{"formula": "aqueous cleavage of the Si-C bond of Si(OH)-CH2 at a corner of the cage Si4(CH2)6, whose other corners bear H (a cluster model of SiC) by acid hydrolysis with H3O⁺", "case": "3 more waters included explicitly, 1 mol dm⁻³ etchant, proceeds dissociatively", "xc": "LC-ωPBE-D3(BJ)/SMD//B3LYP-D4", "remark": "this method missed its lab check; probably too high, as the hydronium must stay beside the bond", "Gibbs energy of activation at 25 °C taken as the largest increase from the reactants or any preceding minimum [kJ/mol]": 160.0, "log10 of the Eyring rate constant per bond (s⁻¹) at 25 °C and 1 M etchant": -15.2}
{"formula": "hexagonal wurtzite Al0.67Sc0.33N(0001) slab between the Ti-terminated (111) surfaces of two TiN electrodes shorted together", "case": "8 cation planes thick, ordered alloy with zigzag chains of the rarer cation, rock-salt TiN strained to fit the film, abrupt single-domain model, with 1/3 H added for each outermost cation at its top interface, at the top electrode", "xc": "TASK on r²SCAN+rVV10 geometries", "remark": "the same calculation in r2SCAN+rVV10 missed its lab check; the electrode is strained by up to 5.6%; includes any change in the interface's bonding", "change in electron barrier height on polarisation reversal (pointing away from the electrode minus towards it) [eV]": -0.75}
{"formula": "bare (111) facet of bixbyite-structured Y2O3", "case": "top Y atom (originally bonded to 5 O) carrying 3 Cl and 1 NMe3 (the surface has 3 H on its O atoms), 1.94 nm² surface cell", "xc": "r²SCAN+rVV10", "remark": "a state may be metastable", "Bader net atomic charge (NAC) of Y [e]": 2.18, "total Bader charge on the ligands [e]": -2.37, "Y atom outward displacement [Å]": 1.54, "length of the shortest bond between Y and a surface atom [Å]": 2.14, "number of remaining Y–surface bonds": 2}
{"formula": "2H-phase MoS2 (P63/mmc) with 2.08% Cl-for-S substitution (dopant concentration 7.7×10²⁰ cm⁻³)", "case": "bulk layered host, neutral dopants in periodic supercell geometry, lattice held at undoped r2SCAN+rVV10 values, site sym. m, w/o SOC", "xc": "LAK on r²SCAN+rVV10 geometries", "remark": "not checked against measurements; another form is close in energy, and other methods may prefer it", "separation of the K conduction valley above the conduction band edge in the pristine host [eV]": 0.039, "shift on doping of the K conduction valley relative to the conduction band minimum [eV]": 0.046}
{"formula": "amorphous GaZnO_x (Ga/Zn = 1/2)", "case": "O atom (bonded to 1 Ga and 2 Zn; 3.83 Å from the defect) at an O vacancy with one H 3.8 Å away (charge -1; as H on metal; the missing O was bonded to 2 Ga and 1 Zn; the metals nearest to the vacant site are Zn at 1.7 Å, Ga at 1.8 Å, Zn at 2.1 Å, Zn at 2.4 Å and Zn at 2.8 Å)", "xc": "HSE06 on r²SCAN geometries", "remark": "such values missed their lab check; a learned potential made the glass; metals trap two of the electrons, and in HSE06 such forms are almost never as stable as charge +1", "NQCC C_Q for ¹⁷O [MHz]": -2.52}
{"formula": "diamond-cubic germanium", "case": "B–Sb complex (B_Ge–Sb_Ge), ground-state structure at each charge state q", "xc": "r²SCAN", "V_rel (q = 0) [Å³]": -10.6, "formation energy sensitivity to equibiaxial tensile strain in the (001) plane for the defect with charge 0, ∂E_form/∂ε [meV/%]": 62, "strain derivative of the defect formation energy for uniaxial stress along [110] (tensile strain positive), charge state 0, minimum over defect orientations [meV/%]": 26, "strain sensitivity of the defect formation energy under [110] uniaxial tensile stress, signed maximum over orientations (q = 0) [meV/%]": 34}
{"formula": "zinc-blende InP", "sg": "F-43m", "case": "Sn on In's site next to interstitial H, in its lowest form at each charge", "xc": "DD-r²SCAN", "remark": "the pair may not be bound", "(0/2+) thermodynamic transition level above the valence band edge [eV]": 0.74, "dε(+2/0)/dP, referenced to the VBM [meV/GPa]": -24, "∂(E_CBM − ε(+2/0))/∂P [meV/GPa]": 111}
{"formula": "V_O + 2H defect close to the β-Ga2O3(-201)/amorphous SiO2 interface", "case": "depth 1.0 Å in β-Ga2O3 (from interface 1)", "xc": "TASK", "remark": "one site in one model; the passivant doesn't stay bonded at the defect; includes a wider rearrangement of the stack; its depth differs with its charge; the same calculation in HSE06 missed its lab check", "ε(+4/+2) above the β-Ga2O3 valence band maximum [eV]": 1.46}
{"formula": "bond-switch-generated a-SiO2 of normal density", "case": "one HCl molecule, at one cell's bottleneck, in a ring of 7 Si and 7 O atoms, centred 2.36 Å from the nearest atom of the undisturbed glass, closest contact H to O 1.47 Å", "xc": "r²SCAN+rVV10", "remark": "not checked against measurements; the glass is a bond-switching model", "E_TS − E_gas for permeation (TS: highest point of the easiest path through the glass, gas: free-gas reference state) [eV]": 0.97, "activation energy for diffusion, from the most stable site to the top of the easiest path through the glass [eV]": 1.40, "ΔZPE (permeation barrier) [eV]": 0.07}
{"formula": "a-InGaZnO (In:Ga:Zn = 2:1:3)", "case": "O atom (bonded to 2 In and 2 Zn at 1.97 to 2.28 Å), non-defective cell, melt-quench realization 5", "xc": "LAK on r²SCAN geometries", "remark": "such values missed their lab check; a learned potential made the glass", "NQCC C_Q for ¹⁷O [MHz]": -3.25}
{"formula": "zirconium(IV) silicate", "sg": "I4_1/amd", "case": "F–La complex (F_O–La_Zr), charge -1, spin 1/2, about Cs symmetry, nucleus: Si with 4 O at 1.61 to 1.63 Å, 3.66 Å from the atom with the most spin, mean of 2 alike", "xc": "r²SCAN on HSE06 geometries", "remark": "this charge is never the stable one; the isotropic part lacks core polarization", "isotropic HFCC of ²⁹Si [MHz]": -1.26, "axial component b of the ²⁹Si hyperfine tensor (A∥ = a + 2b) [MHz]": -0.69}
{"formula": "aqueous cleavage of the Si-O bond of Si(OPO(OH)2)(OSiH3)2-OSiH3 (a cluster model of SiO2) by H3PO4", "case": "3 additional explicit water molecules, 1 M etchant, associative mechanism", "xc": "ωB97M-V/SMD//B3LYP-D4", "remark": "this method missed its lab check", "Gibbs energy change ΔG for forming the prereaction complex from the separated reactants at 25 °C [kJ/mol]": -8.3}